HSE06@PBE gives ordered MoS1.5Te0.5 (P-3m1, no. 164) (P3m1 order with 5% unlike pairs) a computed Eg of 0.62 eV.